Computed values

Crystal, Symmetry, System, Method, Average volume per atom [Å³ per atom]
tetragonal Ge1 Si2, "I4_1/amd, tetragonal", (001)-plane biaxial strain: +1.6%, PET-OMat-S (machine-learned potential), 21.8